Relaxed structures from a DFT study of these cases:
- a 2-atom Al cluster on hydroxylated monoclinic HfO2(-111), with 2.3 terminal OH and 2.3 bridging OH per nm²
- a single Al adatom on hydroxylated monoclinic HfO2(-111), with 2.3 terminal OH and 2.3 bridging OH per nm²
- a 3-atom Al cluster on hydroxylated monoclinic HfO2(-111), with 2.3 terminal OH and 2.3 bridging OH per nm²
- a 4-atom Al cluster on hydroxylated monoclinic HfO2(-111), with 2.3 terminal OH and 2.3 bridging OH per nm²
- a 5-atom Al cluster on hydroxylated monoclinic HfO2(-111), with 2.3 terminal OH and 2.3 bridging OH per nm²
- a 6-atom Al cluster on hydroxylated monoclinic HfO2(-111), with 2.3 terminal OH and 2.3 bridging OH per nm²

They can include metastable forms and reference structures, such as a clean host or a free molecule. Learned potentials proposed many of the starting structures, and made any amorphous part.

A slab (AlH12Hf36O78, net moment 1 μB), relaxed in r2SCAN+rVV10 with the first 45 atoms held:
127
Lattice="11.8704 0 0 -4.9449 11.0328 0 0 0 29.8" pbc="T T F"
H 5.752 0.768 2.002
H 0.146 4.445 2.002
H 6.412 8.123 2.002
O 6.536 0.736 2.554
O 0.931 4.414 2.554
O 7.197 8.091 2.554
H 7.313 2.318 2.788
H 1.708 5.995 2.788
H -3.897 9.673 2.788
O 7.826 3.063 3.194
O 2.221 6.74 3.194
O -3.384 10.418 3.194
O 10.59 0.437 3.717
O 4.985 4.115 3.717
O -0.62 7.792 3.717
O 4.18 0.523 3.891
O -1.425 4.201 3.891
O 4.84 7.878 3.891
O 1.743 1.993 4.308
Hf 9.5 2.306 4.263
O 8.008 5.67 4.308
Hf 3.895 5.984 4.263
O 2.403 9.348 4.308
Hf -1.71 9.662 4.263
Hf 6.26 0.164 4.484
O 8.253 0.694 4.527
Hf 3.756 2.563 4.467
Hf 0.655 3.842 4.484
O 2.648 4.372 4.527
Hf -1.849 6.241 4.467
Hf 6.92 7.519 4.484
O -2.957 8.05 4.527
Hf 4.416 9.918 4.467
Hf 0.508 0.409 4.787
Hf 6.773 4.087 4.787
Hf 1.168 7.764 4.787
O 5.818 2.115 5.187
O 0.212 5.793 5.187
O 6.478 9.47 5.187
O -0.556 2.245 5.378
O 5.71 5.923 5.378
O 0.105 9.6 5.378
O 8.502 3.201 5.728
O 2.897 6.879 5.728
O -2.708 10.556 5.728
O 3.697 2.77 6.434
O -1.901 6.452 6.434
O 4.359 10.121 6.431
O 6.615 0.147 6.784
O 1.016 3.835 6.797
O 7.27 7.5 6.794
O 0.205 0.302 6.936
O 6.465 3.981 6.946
O 0.869 7.651 6.943
Hf 5.494 1.975 7.295
Hf -0.118 5.657 7.289
Hf 6.155 9.334 7.293
Hf -0.268 2.281 7.544
Hf 0.395 9.632 7.545
O 4.225 0.407 7.603
O -1.381 4.093 7.598
Hf 5.992 5.956 7.588
O 4.884 7.769 7.619
O 9.632 1.688 7.682
O 4.006 5.356 7.692
Hf 2.919 7.183 7.749
O -1.579 9.027 7.683
Hf -2.696 10.84 7.75
Hf 8.507 3.503 7.751
Hf 8.363 0.127 7.976
Hf 2.764 3.78 7.994
Hf -2.858 7.472 7.988
O 1.769 1.785 8.352
O 8.042 5.481 8.35
O 2.439 9.153 8.352
O 7.236 1.96 8.492
O 1.624 5.638 8.535
O -3.977 9.306 8.496
O 5.217 10.365 8.838
O 4.536 2.971 8.854
O -1.059 6.649 8.857
O -0.261 2.587 9.577
O 5.965 6.187 9.611
O 0.388 9.901 9.571
O 8.813 3.524 9.915
O 3.217 7.217 9.947
O -2.395 10.863 9.914
O 8.038 0.013 10.06
O 2.414 3.652 10.103
O -3.175 7.356 10.083
Hf 1.486 1.672 10.491
Hf 7.704 5.365 10.502
Hf 2.14 9.059 10.507
O 5.612 1.363 10.747
Hf 1.982 5.643 10.711
Hf 7.6 1.93 10.814
Hf 4.51 3.147 10.833
Hf -1.127 6.9 10.811
O 6.27 8.799 10.799
Hf -3.613 9.29 10.826
Hf 5.164 10.611 10.797
O 0.027 5.09 10.877
O 0.253 0.12 10.971
Hf -1.269 3.479 11.037
O 6.513 3.75 11.008
O 0.897 7.464 10.961
Hf -0.593 10.803 11.046
Hf 5.001 7.252 11.134
O 9.681 1.6 11.416
O 4.054 5.17 11.358
O -1.527 8.914 11.413
O 3.924 9.109 11.537
O 3.259 1.617 11.566
O -2.338 5.34 11.555
O 0.42 2.671 12.115
O 6.759 6.407 12.061
O 1.086 10.053 12.103
H 1.604 10.802 12.506
H 0.971 3.293 12.61
H 7.24 7.101 12.566
O 7.326 1.294 12.72
O 2.034 5.374 12.827
O -3.859 8.774 12.764
H 8.089 1.268 13.303
Al 3.928 5.449 13.258
H -3.075 8.761 13.319
H 1.387 5.747 13.43

A slab (AlH12Hf36O78, net moment 1 μB), relaxed in r2SCAN+rVV10 with the first 45 atoms held:
127
Lattice="11.8704 0 0 -4.9449 11.0328 0 0 0 29.8" pbc="T T F"
H 5.752 0.768 2.002
H 0.146 4.445 2.002
H 6.412 8.123 2.002
O 6.536 0.736 2.554
O 0.931 4.414 2.554
O 7.197 8.091 2.554
H 7.313 2.318 2.788
H 1.708 5.995 2.788
H -3.897 9.673 2.788
O 7.826 3.063 3.194
O 2.221 6.74 3.194
O -3.384 10.418 3.194
O 10.59 0.437 3.717
O 4.985 4.115 3.717
O -0.62 7.792 3.717
O 4.18 0.523 3.891
O -1.425 4.201 3.891
O 4.84 7.878 3.891
O 1.743 1.993 4.308
Hf 9.5 2.306 4.263
O 8.008 5.67 4.308
Hf 3.895 5.984 4.263
O 2.403 9.348 4.308
Hf -1.71 9.662 4.263
Hf 6.26 0.164 4.484
O 8.253 0.694 4.527
Hf 3.756 2.563 4.467
Hf 0.655 3.842 4.484
O 2.648 4.372 4.527
Hf -1.849 6.241 4.467
Hf 6.92 7.519 4.484
O -2.957 8.05 4.527
Hf 4.416 9.918 4.467
Hf 0.508 0.409 4.787
Hf 6.773 4.087 4.787
Hf 1.168 7.764 4.787
O 5.818 2.115 5.187
O 0.212 5.793 5.187
O 6.478 9.47 5.187
O -0.556 2.245 5.378
O 5.71 5.923 5.378
O 0.105 9.6 5.378
O 8.502 3.201 5.728
O 2.897 6.879 5.728
O -2.708 10.556 5.728
O 3.7 2.768 6.431
O -1.907 6.453 6.438
O 4.367 10.13 6.434
O 6.61 0.144 6.794
O 1.008 3.827 6.783
O 7.283 7.511 6.796
O 0.21 0.295 6.946
O 6.472 3.981 6.936
O 0.861 7.657 6.946
Hf 5.494 1.977 7.293
Hf -0.116 5.656 7.301
Hf 6.149 9.332 7.29
Hf -0.265 2.278 7.543
Hf 5.998 5.96 7.54
O 4.222 0.415 7.621
O -1.383 4.086 7.602
O 4.883 7.77 7.593
Hf 0.387 9.634 7.586
O 9.632 1.671 7.687
Hf 8.514 3.485 7.748
O 4.027 5.367 7.683
Hf 2.901 7.179 7.749
O -1.597 9.035 7.695
Hf -2.689 10.858 7.753
Hf 8.354 0.115 7.989
Hf 2.758 3.807 7.976
Hf -2.838 7.46 8.004
O 1.777 1.801 8.349
O 8.035 5.464 8.354
O 2.438 9.155 8.351
O 7.233 1.952 8.495
O 1.629 5.636 8.494
O -3.981 9.309 8.538
O 4.56 3.016 8.837
O -1.075 6.648 8.865
O 5.201 10.311 8.86
O -0.271 2.557 9.567
O 6.017 6.285 9.57
O 0.37 9.875 9.605
O 8.801 3.51 9.914
O 3.209 7.19 9.915
O -2.395 10.898 9.946
O 8.038 0.002 10.083
O 2.438 3.69 10.062
O -3.194 7.326 10.123
Hf 1.476 1.702 10.501
Hf 7.758 5.357 10.488
Hf 2.099 9.042 10.502
Hf -3.624 9.32 10.732
O 5.61 1.447 10.789
Hf 7.597 1.934 10.825
Hf 4.501 3.248 10.796
O 0.006 5.043 10.754
Hf 1.99 5.605 10.818
Hf 5.14 10.576 10.813
O 0.223 0.116 10.924
Hf -1.098 6.824 10.858
O 6.3 8.757 10.909
Hf -1.255 3.445 11.047
O 6.52 3.801 11.018
Hf 4.989 7.158 11.026
O 0.91 7.428 11.011
Hf -0.602 10.925 11.126
O -1.534 8.872 11.33
O 9.678 1.559 11.413
O 4.071 5.273 11.437
O 3.263 1.748 11.539
O -2.348 5.276 11.568
O 3.923 9.018 11.551
O 0.421 2.695 12.1
O 6.631 6.316 12.13
O 1.163 10.093 12.054
H 0.939 3.444 12.506
H 1.64 10.786 12.562
O 1.712 4.963 12.724
O 7.349 1.423 12.768
H 6.414 5.614 12.752
O -3.487 9.207 12.824
H 8.139 1.397 13.313
H 2.476 4.936 13.305
Al -1.628 9.034 13.252
H 7.674 9.229 13.469

A slab (AlH12Hf36O78, net moment 1 μB), relaxed in PBEsol with the first 45 atoms held:
127
Lattice="11.8704 0 0 -4.9449 11.0328 0 0 0 29.8" pbc="T T F"
H 5.752 0.768 2.002
H 0.146 4.445 2.002
H 6.412 8.123 2.002
O 6.536 0.736 2.554
O 0.931 4.414 2.554
O 7.197 8.091 2.554
H 7.313 2.318 2.788
H 1.708 5.995 2.788
H -3.897 9.673 2.788
O 7.826 3.063 3.194
O 2.221 6.74 3.194
O -3.384 10.418 3.194
O 10.59 0.437 3.717
O 4.985 4.115 3.717
O -0.62 7.792 3.717
O 4.18 0.523 3.891
O -1.425 4.201 3.891
O 4.84 7.878 3.891
O 1.743 1.993 4.308
Hf 9.5 2.306 4.263
O 8.008 5.67 4.308
Hf 3.895 5.984 4.263
O 2.403 9.348 4.308
Hf -1.71 9.662 4.263
Hf 6.26 0.164 4.484
O 8.253 0.694 4.527
Hf 3.756 2.563 4.467
Hf 0.655 3.842 4.484
O 2.648 4.372 4.527
Hf -1.849 6.241 4.467
Hf 6.92 7.519 4.484
O -2.957 8.05 4.527
Hf 4.416 9.918 4.467
Hf 0.508 0.409 4.787
Hf 6.773 4.087 4.787
Hf 1.168 7.764 4.787
O 5.818 2.115 5.187
O 0.212 5.793 5.187
O 6.478 9.47 5.187
O -0.556 2.245 5.378
O 5.71 5.923 5.378
O 0.105 9.6 5.378
O 8.502 3.201 5.728
O 2.897 6.879 5.728
O -2.708 10.556 5.728
O 3.699 2.776 6.435
O -1.899 6.454 6.433
O 4.362 10.126 6.43
O 6.614 0.151 6.784
O 1.016 3.837 6.799
O 7.27 7.504 6.793
O 0.209 0.303 6.933
O 6.469 3.981 6.943
O 0.873 7.651 6.94
Hf 5.491 1.973 7.289
Hf -0.119 5.653 7.284
Hf 6.153 9.33 7.286
Hf -0.265 2.284 7.543
Hf 0.398 9.636 7.544
O 4.221 0.407 7.595
O -1.384 4.093 7.592
Hf 5.995 5.96 7.585
O 4.879 7.77 7.607
O 9.632 1.692 7.688
O 4.009 5.36 7.703
O -1.577 9.03 7.69
Hf 8.502 3.504 7.752
Hf 2.913 7.184 7.75
Hf -2.7 10.841 7.75
Hf 8.365 0.132 7.977
Hf 2.767 3.786 8.002
Hf -2.856 7.476 7.989
O 1.763 1.786 8.356
O 8.036 5.482 8.354
O 2.431 9.157 8.353
O 7.234 1.959 8.497
O 1.624 5.638 8.538
O -3.977 9.306 8.498
O 4.532 2.964 8.85
O 5.218 10.364 8.832
O -1.058 6.647 8.852
O -0.265 2.592 9.575
O 5.964 6.205 9.604
O 0.387 9.91 9.569
O 8.808 3.526 9.915
O 3.212 7.226 9.943
O -2.398 10.863 9.913
O 8.045 0.015 10.056
O 2.414 3.653 10.106
O -3.171 7.359 10.078
Hf 1.484 1.672 10.493
Hf 7.694 5.371 10.508
Hf 2.135 9.062 10.512
Hf 1.987 5.651 10.713
O 5.615 1.371 10.755
Hf 7.602 1.935 10.802
Hf 4.506 3.141 10.832
Hf -1.13 6.899 10.804
O 6.27 8.81 10.803
Hf -3.608 9.294 10.812
Hf 5.162 10.613 10.789
O 0.024 5.098 10.882
O 0.253 0.122 10.987
Hf -1.269 3.481 11.035
O 6.512 3.752 11.02
O 0.894 7.465 10.966
Hf 5.004 7.257 11.122
Hf -0.588 10.801 11.052
O 4.065 5.177 11.325
O 9.675 1.605 11.425
O -1.533 8.918 11.422
O -2.341 5.345 11.545
O 3.93 9.11 11.533
O 3.261 1.613 11.562
O 0.423 2.685 12.11
O 6.751 6.431 12.058
O 1.096 10.073 12.092
H 0.984 3.36 12.55
H 7.257 7.183 12.512
H 1.632 10.866 12.473
O 7.325 1.225 12.698
O -3.863 8.679 12.734
O 2.029 5.279 12.82
Al 3.942 5.431 13.234
H 8.117 1.167 13.256
H -3.05 8.634 13.263
H 1.387 5.664 13.436

A slab (AlH12Hf36O78, net moment 1 μB), relaxed in rev-vdW-DF2 with the first 45 atoms held:
127
Lattice="11.8704 0 0 -4.9449 11.0328 0 0 0 29.8" pbc="T T F"
H 5.752 0.768 2.002
H 0.146 4.445 2.002
H 6.412 8.123 2.002
O 6.536 0.736 2.554
O 0.931 4.414 2.554
O 7.197 8.091 2.554
H 7.313 2.318 2.788
H 1.708 5.995 2.788
H -3.897 9.673 2.788
O 7.826 3.063 3.194
O 2.221 6.74 3.194
O -3.384 10.418 3.194
O 10.59 0.437 3.717
O 4.985 4.115 3.717
O -0.62 7.792 3.717
O 4.18 0.523 3.891
O -1.425 4.201 3.891
O 4.84 7.878 3.891
O 1.743 1.993 4.308
Hf 9.5 2.306 4.263
O 8.008 5.67 4.308
Hf 3.895 5.984 4.263
O 2.403 9.348 4.308
Hf -1.71 9.662 4.263
Hf 6.26 0.164 4.484
O 8.253 0.694 4.527
Hf 3.756 2.563 4.467
Hf 0.655 3.842 4.484
O 2.648 4.372 4.527
Hf -1.849 6.241 4.467
Hf 6.92 7.519 4.484
O -2.957 8.05 4.527
Hf 4.416 9.918 4.467
Hf 0.508 0.409 4.787
Hf 6.773 4.087 4.787
Hf 1.168 7.764 4.787
O 5.818 2.115 5.187
O 0.212 5.793 5.187
O 6.478 9.47 5.187
O -0.556 2.245 5.378
O 5.71 5.923 5.378
O 0.105 9.6 5.378
O 8.502 3.201 5.728
O 2.897 6.879 5.728
O -2.708 10.556 5.728
O 3.692 2.769 6.45
O -1.905 6.449 6.449
O 4.354 10.119 6.446
O 6.617 0.146 6.799
O 1.018 3.835 6.814
O 7.272 7.499 6.81
O 0.205 0.298 6.952
O 6.466 3.977 6.962
O 0.869 7.646 6.96
Hf 5.493 1.974 7.309
Hf -0.12 5.656 7.308
Hf 6.153 9.332 7.309
O 4.221 0.405 7.627
Hf -0.267 2.28 7.57
O -1.385 4.09 7.624
Hf 5.993 5.954 7.616
O 4.879 7.767 7.646
Hf 0.396 9.63 7.572
O 9.629 1.682 7.698
O 4.005 5.351 7.709
O -1.581 9.021 7.699
Hf 8.499 3.495 7.771
Hf 2.91 7.175 7.769
Hf -2.702 10.833 7.769
Hf 8.361 0.12 8.011
Hf 2.763 3.774 8.028
Hf -2.86 7.465 8.022
O 1.765 1.781 8.389
O 8.04 5.476 8.387
O 2.433 9.149 8.388
O 7.229 1.952 8.53
O -3.982 9.3 8.533
O 1.62 5.63 8.576
O 4.539 2.965 8.889
O -1.057 6.645 8.894
O 5.22 10.36 8.876
O -0.275 2.568 9.62
O 0.378 9.89 9.614
O 5.954 6.172 9.652
O 8.81 3.513 9.956
O 3.216 7.207 9.985
O -2.396 10.854 9.953
O 8.036 0.002 10.11
O -3.18 7.346 10.132
O 2.415 3.642 10.152
Hf 1.484 1.661 10.542
Hf 7.698 5.355 10.556
Hf 2.136 9.047 10.559
O 5.61 1.351 10.796
Hf 1.985 5.634 10.775
O 6.266 8.784 10.844
Hf 5.16 10.598 10.847
Hf 7.598 1.921 10.877
Hf 4.505 3.136 10.88
O 0.021 5.077 10.918
Hf -1.131 6.886 10.862
Hf -3.614 9.281 10.886
O 0.25 0.11 11.041
O 0.893 7.455 11.028
Hf -1.274 3.465 11.099
O 6.508 3.742 11.081
Hf -0.598 10.788 11.11
Hf 4.994 7.234 11.19
O 4.052 5.156 11.437
O 9.673 1.587 11.49
O -1.536 8.902 11.49
O 3.255 1.605 11.638
O -2.344 5.328 11.626
O 3.92 9.094 11.608
O 6.75 6.397 12.132
O 0.421 2.664 12.183
O 1.087 10.043 12.17
H 7.241 7.113 12.625
H 1.61 10.805 12.58
H 0.977 3.3 12.676
O 7.314 1.278 12.796
O -3.875 8.739 12.833
O 2.003 5.344 12.903
H 8.088 1.248 13.382
Al 3.921 5.461 13.377
H -3.084 8.722 13.396
H 1.34 5.731 13.499

A slab (Al2H12Hf36O78), relaxed in r2SCAN+rVV10 with the first 45 atoms held:
128
Lattice="11.8704 0 0 -4.9449 11.0328 0 0 0 29.8" pbc="T T F"
H 5.752 0.768 2.002
H 0.146 4.445 2.002
H 6.412 8.123 2.002
O 6.536 0.736 2.554
O 0.931 4.414 2.554
O 7.197 8.091 2.554
H 7.313 2.318 2.788
H 1.708 5.995 2.788
H -3.897 9.673 2.788
O 7.826 3.063 3.194
O 2.221 6.74 3.194
O -3.384 10.418 3.194
O 10.59 0.437 3.717
O 4.985 4.115 3.717
O -0.62 7.792 3.717
O 4.18 0.523 3.891
O -1.425 4.201 3.891
O 4.84 7.878 3.891
O 1.743 1.993 4.308
Hf 9.5 2.306 4.263
O 8.008 5.67 4.308
Hf 3.895 5.984 4.263
O 2.403 9.348 4.308
Hf -1.71 9.662 4.263
Hf 6.26 0.164 4.484
O 8.253 0.694 4.527
Hf 3.756 2.563 4.467
Hf 0.655 3.842 4.484
O 2.648 4.372 4.527
Hf -1.849 6.241 4.467
Hf 6.92 7.519 4.484
O -2.957 8.05 4.527
Hf 4.416 9.918 4.467
Hf 0.508 0.409 4.787
Hf 6.773 4.087 4.787
Hf 1.168 7.764 4.787
O 5.818 2.115 5.187
O 0.212 5.793 5.187
O 6.478 9.47 5.187
O -0.556 2.245 5.378
O 5.71 5.923 5.378
O 0.105 9.6 5.378
O 8.502 3.201 5.728
O 2.897 6.879 5.728
O -2.708 10.556 5.728
O 3.707 2.774 6.435
O -1.901 6.451 6.433
O 4.351 10.12 6.429
O 6.614 0.155 6.795
O 1.008 3.831 6.8
O 7.273 7.502 6.782
O 6.475 3.971 6.948
O 0.864 7.653 6.935
O 0.203 0.301 6.95
Hf 5.487 1.979 7.29
Hf -0.108 5.662 7.297
Hf 6.147 9.336 7.298
Hf 6.002 5.955 7.545
Hf 0.385 9.636 7.533
O 4.223 0.413 7.615
Hf -0.274 2.285 7.592
O -1.382 4.096 7.603
O 4.887 7.757 7.611
O 9.616 1.682 7.692
Hf 8.53 3.508 7.75
O 4.025 5.351 7.691
Hf 2.915 7.16 7.748
O -1.586 9.042 7.679
Hf -2.708 10.851 7.752
Hf 8.379 0.096 7.994
Hf 2.75 3.792 7.995
Hf -2.851 7.476 7.98
O 1.781 1.8 8.348
O 8.039 5.486 8.344
O 2.415 9.138 8.34
O 7.239 1.949 8.528
O 1.636 5.641 8.513
O -3.983 9.305 8.505
O -1.051 6.686 8.848
O 5.172 10.311 8.834
O 4.543 2.969 8.858
O -0.27 2.563 9.605
O 5.995 6.211 9.583
O 0.392 9.908 9.579
O 8.814 3.569 9.933
O 3.211 7.237 9.945
O -2.409 10.866 9.915
O 2.435 3.676 10.09
O -3.175 7.358 10.075
O 3.055 10.967 10.117
Hf 1.439 1.702 10.498
Hf 7.756 5.369 10.508
Hf 2.122 9.04 10.459
Hf 7.572 1.968 10.693
O 5.617 1.375 10.811
Hf 4.48 3.208 10.816
O 0 5.12 10.817
Hf 1.98 5.614 10.844
Hf -1.107 6.915 10.809
O 6.23 8.717 10.786
Hf -3.635 9.273 10.823
Hf 5.182 10.545 10.849
O 6.494 3.772 10.94
O 0.248 0.078 10.988
O 0.91 7.485 11.026
Hf -0.641 10.833 11.02
Hf 5.021 7.075 11.073
O 9.701 1.536 11.169
Hf -1.283 3.542 11.177
O 4.071 5.224 11.403
O -1.549 8.952 11.444
O 3.264 1.652 11.553
O -2.339 5.419 11.56
O 3.882 8.975 11.707
O 0.501 2.724 12.067
O 6.706 6.347 12.111
O 1.039 10.035 12.153
H 7.21 7.091 12.535
H 0.982 3.407 12.585
O 7.954 8.667 12.737
O 7.594 1.521 12.75
O 1.748 5.103 12.778
H 0.835 9.331 12.783
H 6.993 0.81 13.015
Al 9.477 1.513 13.097
H -3.16 8.654 13.329
H 2.515 5.132 13.356
Al 4.023 9.534 13.544

A slab (Al2H12Hf36O78), relaxed in r2SCAN+rVV10 with the first 45 atoms held:
128
Lattice="11.8704 0 0 -4.9449 11.0328 0 0 0 29.8" pbc="T T F"
H 5.752 0.768 2.002
H 0.146 4.445 2.002
H 6.412 8.123 2.002
O 6.536 0.736 2.554
O 0.931 4.414 2.554
O 7.197 8.091 2.554
H 7.313 2.318 2.788
H 1.708 5.995 2.788
H -3.897 9.673 2.788
O 7.826 3.063 3.194
O 2.221 6.74 3.194
O -3.384 10.418 3.194
O 10.59 0.437 3.717
O 4.985 4.115 3.717
O -0.62 7.792 3.717
O 4.18 0.523 3.891
O -1.425 4.201 3.891
O 4.84 7.878 3.891
O 1.743 1.993 4.308
Hf 9.5 2.306 4.263
O 8.008 5.67 4.308
Hf 3.895 5.984 4.263
O 2.403 9.348 4.308
Hf -1.71 9.662 4.263
Hf 6.26 0.164 4.484
O 8.253 0.694 4.527
Hf 3.756 2.563 4.467
Hf 0.655 3.842 4.484
O 2.648 4.372 4.527
Hf -1.849 6.241 4.467
Hf 6.92 7.519 4.484
O -2.957 8.05 4.527
Hf 4.416 9.918 4.467
Hf 0.508 0.409 4.787
Hf 6.773 4.087 4.787
Hf 1.168 7.764 4.787
O 5.818 2.115 5.187
O 0.212 5.793 5.187
O 6.478 9.47 5.187
O -0.556 2.245 5.378
O 5.71 5.923 5.378
O 0.105 9.6 5.378
O 8.502 3.201 5.728
O 2.897 6.879 5.728
O -2.708 10.556 5.728
O 3.706 2.767 6.434
O -1.905 6.446 6.432
O 4.356 10.131 6.437
O 6.624 0.159 6.803
O 1.004 3.825 6.796
O 7.271 7.509 6.785
O 0.201 0.303 6.95
O 6.473 3.971 6.945
O 0.866 7.653 6.94
Hf 5.49 1.975 7.287
Hf -0.114 5.66 7.295
Hf 6.145 9.344 7.31
Hf 5.997 5.959 7.541
Hf 0.395 9.638 7.545
O 4.227 0.412 7.604
Hf -0.276 2.281 7.597
O -1.383 4.095 7.616
O 4.881 7.762 7.601
O 9.614 1.69 7.71
Hf 8.525 3.515 7.744
O 4.019 5.346 7.678
Hf 2.911 7.165 7.747
O -1.579 9.039 7.677
Hf -2.7 10.846 7.746
Hf 8.388 0.09 8.017
Hf 2.751 3.786 7.982
Hf -2.852 7.48 7.978
O 1.784 1.792 8.343
O 8.034 5.49 8.338
O 2.424 9.142 8.352
O 7.233 1.958 8.537
O 1.625 5.622 8.51
O -3.973 9.312 8.5
O -1.053 6.683 8.846
O 4.548 2.969 8.858
O 5.187 10.327 8.866
O -0.252 2.555 9.619
O 5.983 6.22 9.569
O 0.389 9.925 9.581
O 8.786 3.585 9.933
O 3.201 7.181 9.895
O -2.402 10.878 9.913
O 2.428 3.662 10.079
O -3.178 7.36 10.068
O 3.052 10.984 10.134
Hf 1.456 1.669 10.478
Hf 7.73 5.396 10.501
Hf 2.141 9.022 10.494
Hf 7.564 1.978 10.669
Hf 4.471 3.22 10.813
O -0.002 5.106 10.81
Hf 1.984 5.615 10.775
Hf -1.108 6.919 10.808
O 6.267 8.716 10.757
Hf -3.619 9.283 10.821
O 5.622 1.409 10.873
Hf 5.161 10.481 10.912
O 0.254 0.085 11.023
O 6.487 3.787 10.975
O 0.911 7.457 10.99
Hf -0.611 10.823 11.043
Hf -1.308 3.569 11.138
Hf 4.997 7.12 11.053
O 9.656 1.562 11.175
O 4.053 5.241 11.407
O -1.536 8.948 11.411
O 3.264 1.656 11.553
O -2.357 5.419 11.553
O 3.904 8.919 11.572
O 0.556 2.752 12.147
O 6.675 6.373 12.108
O 1.068 10.017 12.12
H 1.105 3.596 12.396
H 7.192 7.12 12.517
H 1.625 10.629 12.622
O 1.732 4.945 12.703
O 7.982 8.645 12.722
O 7.69 1.693 12.806
Al 9.551 1.451 13.06
H 2.506 4.874 13.268
H -3.143 8.641 13.328
H 7.128 2.149 13.436
Al -0.049 2.389 14.037

A slab (Al2H12Hf36O78), relaxed in r2SCAN+rVV10 with the first 45 atoms held:
128
Lattice="11.8704 0 0 -4.9449 11.0328 0 0 0 29.8" pbc="T T F"
H 5.752 0.768 2.002
H 0.146 4.445 2.002
H 6.412 8.123 2.002
O 6.536 0.736 2.554
O 0.931 4.414 2.554
O 7.197 8.091 2.554
H 7.313 2.318 2.788
H 1.708 5.995 2.788
H -3.897 9.673 2.788
O 7.826 3.063 3.194
O 2.221 6.74 3.194
O -3.384 10.418 3.194
O 10.59 0.437 3.717
O 4.985 4.115 3.717
O -0.62 7.792 3.717
O 4.18 0.523 3.891
O -1.425 4.201 3.891
O 4.84 7.878 3.891
O 1.743 1.993 4.308
Hf 9.5 2.306 4.263
O 8.008 5.67 4.308
Hf 3.895 5.984 4.263
O 2.403 9.348 4.308
Hf -1.71 9.662 4.263
Hf 6.26 0.164 4.484
O 8.253 0.694 4.527
Hf 3.756 2.563 4.467
Hf 0.655 3.842 4.484
O 2.648 4.372 4.527
Hf -1.849 6.241 4.467
Hf 6.92 7.519 4.484
O -2.957 8.05 4.527
Hf 4.416 9.918 4.467
Hf 0.508 0.409 4.787
Hf 6.773 4.087 4.787
Hf 1.168 7.764 4.787
O 5.818 2.115 5.187
O 0.212 5.793 5.187
O 6.478 9.47 5.187
O -0.556 2.245 5.378
O 5.71 5.923 5.378
O 0.105 9.6 5.378
O 8.502 3.201 5.728
O 2.897 6.879 5.728
O -2.708 10.556 5.728
O 3.703 2.775 6.43
O -1.899 6.458 6.444
O 4.366 10.134 6.43
O 6.615 0.151 6.777
O 1.006 3.843 6.8
O 7.285 7.502 6.798
O 0.203 0.301 6.947
O 6.465 3.978 6.937
O 0.867 7.65 6.951
Hf 5.495 1.977 7.29
Hf -0.135 5.667 7.326
Hf 6.164 9.336 7.294
Hf 5.994 5.962 7.532
Hf 0.395 9.637 7.545
O 4.223 0.412 7.595
Hf -0.266 2.293 7.577
O -1.39 4.082 7.59
O 4.88 7.774 7.585
O 9.637 1.685 7.71
O 4.007 5.366 7.675
Hf 2.91 7.188 7.737
O -1.57 9.023 7.707
Hf -2.696 10.843 7.747
Hf 8.515 3.492 7.756
Hf 8.362 0.123 7.976
Hf 2.756 3.789 7.971
Hf -2.825 7.454 8.024
O 1.781 1.798 8.325
O 2.433 9.165 8.34
O 8.023 5.471 8.351
O 7.234 1.952 8.492
O 1.628 5.633 8.549
O -3.965 9.304 8.504
O 4.54 3.001 8.837
O 5.198 10.351 8.837
O -1.077 6.576 8.922
O -0.213 2.639 9.616
O 5.963 6.228 9.56
O 0.389 9.931 9.568
O 8.791 3.521 9.936
O 3.226 7.232 9.892
O -2.398 10.896 9.907
O 2.43 3.668 10.089
O -3.197 7.35 10.117
O 3.088 11.029 10.078
Hf 1.492 1.673 10.476
Hf 7.692 5.361 10.468
Hf 2.129 9.069 10.492
O 5.598 1.406 10.709
Hf 2.056 5.644 10.706
O 6.245 8.754 10.713
Hf 7.579 1.937 10.808
Hf 4.491 3.211 10.798
Hf -3.634 9.299 10.805
Hf 5.144 10.565 10.797
O 0.232 0.087 10.946
O 0.911 7.477 10.882
O 6.479 3.784 10.978
Hf -1.129 7.02 10.963
Hf 5.012 7.182 11.036
Hf -0.593 10.856 11.037
O 0.063 5.082 11.099
Hf -1.318 3.417 11.162
O 9.662 1.547 11.409
O 4.031 5.259 11.377
O -1.557 8.99 11.414
O 9.456 5.328 11.545
O 3.281 1.661 11.57
O 3.919 9.024 11.572
O 0.496 2.55 12.082
O 6.651 6.397 12.075
O 1.082 10.081 12.086
H 7.172 7.12 12.516
H 1.595 10.812 12.518
O 7.269 1.372 12.723
O 7.936 8.727 12.718
O 1.828 5.464 12.843
H 0.436 2.184 12.966
Al 0.031 5.274 13.017
H -3.184 8.556 13.3
H 7.989 1.469 13.353
H 2.557 5.37 13.456
Al 9.429 5.343 13.581
